First-principles data

[DD-PBE0 on HSE06 geometries] silicon, pair made of a selenium substitutional and a silicon vacancy, charge -1, spin 1/2, about Cs symmetry, nucleus: Si with 3 Si at 2.36 to 2.43 Å, with the most spin, mean of 2 alike (remark: sensitive to the k-mesh): net spin within the atom's Voronoi cell = 0.224 electrons
[r2SCAN on HSE06 geometries] 4H-SiC (P63mc), F on C's site next to a vacancy of Si, 4H polytype, charge +2, spin 3/2, on the hexagonal site of Si and the quasi-cubic site of C, about Cs symmetry, nucleus: Si with 4 C at 1.84 to 1.89 Å, 1.84 Å from the atom with the most spin, mean of 4 alike (remark: a state with opposed spins is lower; not HSE06's ground state): net spin within the atom's Voronoi cell = 0.008 electrons
[DD-PBE0 on HSE06 geometries] monoclinic hafnia (P21/c), chromium on the hafnium site, charge +2, spin 1, about C1 symmetry, nucleus: Hf with 7 O at 2.01 to 2.29 Å, 3.93 Å from the atom with the most spin (remark: a lower, rearranged state exists): net spin within the atom's Voronoi cell = -0.011 electrons